First-principles data

| formula | case | method | remark | result |
|---|---|---|---|---|
| clean GaN(0001)-2×2 with Ga adatoms | reaction AlCH3(g) → AlCH3* (adsorption of a growth species), 1.05 nm² cell | RPBE//r2SCAN+rVV10 | not checked against measurements | adsorption energy E_ad (more negative means stronger binding) -2.34 eV |
| AlCl3 adsorbed on Si0.5Ge0.5(100) with OH on the Si and H on the Ge of each dimer, on alternate sides of the row | molecular adsorbate, areal density 0.82 nm⁻² | HSE06-D3//r2SCAN+rVV10 | not checked against measurements; one random arrangement of the alloy | energy of adsorption from half an isolated Al2Cl6 molecule -1.28 eV |
| clean GaAs(001)-β2(2×4) | reaction InCH3(g) → InCH3* (adsorption of a growth species), A = 2.55 nm² per surface cell | RPBE//r2SCAN+rVV10 | not checked against measurements | adsorption energy E_ad (more negative means stronger binding) -1.09 eV |
| AlCl3 adsorbed on amorphous SiO2 with 4.1 OH per nm² | coverage 0.69 per nm², intact | rev-vdW-DF2//r2SCAN+rVV10 | the same calculation in r2SCAN+rVV10 missed its lab check; one small patch, and a learned potential made the glass; the surface is metastable, as it has a lower form | energy of adsorption from half an isolated Al2Cl6 molecule -1.02 eV |
| AlMe3 adsorbed on bare Rh(111) | molecular adsorbate, areal density 1.01 nm⁻² | r2SCAN+rVV10 | this method missed its lab check | adsorption energy with respect to half a free trimethylaluminum dimer -2.06 eV |
| adsorbed BH3 on a bare monoclinic HfO2 (-111) surface | molecular adsorbate, areal density 0.76 nm⁻² | ωB97M-V//r2SCAN+rVV10 | not checked against measurements | energy of adsorption from half an isolated B2H6 molecule -1.28 eV |
| AlMe3 adsorbed on amorphous Si2N2O with 1.7 NH2, 3.4 OH and 3.4 NH per nm² | coverage 0.85 per nm², intact | rev-vdW-DF2//r2SCAN+rVV10 | not checked against measurements; one small patch, and a learned potential made the glass; the surface is metastable, as it has a lower form | adsorption energy with respect to half a free trimethylaluminum dimer -0.79 eV |
| Si(100)-(2×1) with one F on each dimer atom and adsorbed AlCl3 | molecular adsorbate, areal density 0.85 nm⁻² | RPBE-D3//r2SCAN+rVV10 | not checked against measurements; at best metastable, as a reacted form is lower in r2SCAN+rVV10 | energy of adsorption from half an isolated Al2Cl6 molecule -0.04 eV |